Relaxed structures from a DFT study of Cl on O's site next to La on Zr's site in ZrO2 (P21/c); on the O site with 3 Zr at a mean 2.09 Å

They can include metastable forms, forms that only their symmetry keeps from distorting, and reference structures, such as a clean host or a free molecule. Many lattices were held, and may come from another functional. Learned potentials proposed many of the starting structures, and made any amorphous part.

A supercell with the defect (1 Cl, 1 La, 95 O and 47 Zr atoms, charge +1, net moment 1 μB), relaxed in HSE06:
144
Lattice="-4.2917 -10.4497 -5.2508 4.2917 -10.4497 5.2508 -11.1685 5.2249 5.2802" pbc="T T T"
Zr -3.392 -10.229 -3.73
O -4.947 -9.079 -2.754
O -4.49 -6.555 -2.516
O -4.433 -11.731 -2.399
O -2.527 -14.769 -1.81
O -7.835 -9.541 -1.767
O -2.607 -9.533 -1.832
O -2.756 -4.526 -1.668
Zr -6.076 -10.63 -1.514
Zr -6.156 -5.532 -1.545
Zr -3.792 -13.289 -1.06
Zr -9.027 -8.056 -1.066
Zr -3.809 -8.054 -1.1
O -2.067 -17.443 -0.847
O -7.23 -12.179 -0.83
O -2.076 -12.169 -0.783
O -12.39 -6.957 -0.787
O -7.289 -6.991 -0.781
O -2.082 -6.938 -0.801
O -0.209 -19.549 -0.146
O -5.394 -14.41 -0.074
O -0.216 -14.409 -0.103
O -10.566 -9.18 -0.078
O -5.384 -9.171 -0.117
O -0.22 -9.207 -0.104
O -10.557 -3.955 -0.098
O -5.679 -4.042 -0.119
O -4.94 -6.516 0.114
O -4.935 -11.717 0.16
O -10.088 -6.485 0.154
O -3.414 -3.484 0.701
O -3.058 -13.948 0.821
O -3.053 -8.718 0.803
O -13.351 -3.491 0.827
O -8.238 -8.71 0.851
O -8.289 -3.453 0.87
Zr -1.35 -18.073 1.081
Zr -6.486 -12.832 1.111
Zr -1.35 -12.826 1.089
Zr -11.656 -7.614 1.143
Zr -6.516 -7.63 1.119
Zr -1.327 -7.636 1.12
Zr -11.63 -2.402 1.128
La -1.412 -2.532 1.204
Zr -6.575 -2.394 1.173
Zr -4.285 -15.451 1.535
Zr 0.894 -15.495 1.478
Zr -4.261 -10.229 1.522
Zr 0.942 -10.245 1.514
Zr 0.974 -5.047 1.547
Zr -9.397 -10.232 1.56
Zr -4.301 -5.065 1.554
Zr -9.415 -5.018 1.559
Zr -4.279 0.251 1.568
O -2.553 -16.57 1.803
O -7.675 -11.329 1.842
O -2.549 -11.322 1.819
O -7.679 -6.091 1.833
O -2.505 -6.08 1.81
O -7.693 -0.862 1.846
O -2.559 -0.694 1.827
O -12.842 -6.095 1.85
O -0.72 -14.373 2.506
O -5.844 -14.316 2.526
O -10.952 -9.099 2.544
O -5.828 -9.107 2.516
O -0.633 -9.13 2.525
O -10.967 -3.886 2.544
O -5.834 -3.891 2.543
O -5.858 1.361 2.538
O -0.274 -11.818 2.748
O -0.187 -6.623 2.749
O -0.527 -4.026 2.665
O -5.366 -17.015 2.758
O -10.478 -11.797 2.76
O -5.352 -11.789 2.772
O -10.518 -6.571 2.784
O -5.37 -6.581 2.753
O -10.476 -1.375 2.775
O -5.373 -1.338 2.758
O -8.645 -14.793 3.433
O -3.552 -14.822 3.437
O -3.507 -9.559 3.433
O -3.442 -4.304 3.385
O 1.673 -9.718 3.507
O -8.656 -9.594 3.486
O -8.659 -4.386 3.496
O -8.639 0.891 3.453
Zr -6.925 -15.886 3.747
Cl 2.368 -12.783 3.672
Zr -12.044 -10.663 3.75
Zr -6.908 -10.653 3.744
Zr -1.812 -10.638 3.721
Zr -1.745 -5.464 3.743
Zr -6.932 -5.452 3.756
Zr -12.079 -5.434 3.753
Zr -11.956 -0.312 3.77
Zr -6.926 -0.204 3.752
Zr -4.665 -2.828 4.146
Zr -0.002 -13.35 4.19
Zr -4.697 -13.279 4.165
Zr -9.764 -13.243 4.178
Zr -9.828 -8.058 4.185
Zr 0.491 -8.087 4.161
Zr -4.688 -8.048 4.163
Zr -9.814 -2.862 4.2
Zr -9.814 2.403 4.171
O -8.082 -7.018 4.438
O -2.968 -6.956 4.449
O -8.082 -12.17 4.483
O -2.952 -12.209 4.451
O -8.094 -1.745 4.455
O -6.247 -9.163 5.148
O -1.104 -9.188 5.142
O -6.235 -3.952 5.147
O -11.266 1.113 5.134
O -10.956 4.065 5.265
O -10.92 -11.7 5.391
O -5.784 -11.701 5.396
O -0.686 -11.74 5.372
O -10.912 -6.501 5.419
O -5.763 -6.489 5.355
O -0.63 -6.506 5.366
O -10.911 -1.345 5.409
O -5.77 -1.257 5.378
O -3.907 -3.491 6.035
O -3.92 -8.716 6.062
O 1.199 -8.668 6.073
O -9.095 -3.428 6.134
O -9.094 1.776 6.107
O -9.089 -8.705 6.15
Zr -7.325 -2.376 6.339
Zr -7.344 -7.603 6.362
Zr -2.2 -7.618 6.353
Zr -5.059 -5.016 6.747
Zr -5.109 -10.204 6.786
O -8.384 -5.892 6.899
O -8.528 -11.322 7.109
O -3.365 -6.094 7.065
O -8.478 -0.858 7.077
O -6.662 -9.126 7.767
O -6.624 -3.847 7.765
O -6.154 -6.563 7.952
Zr -7.601 -5.252 8.888
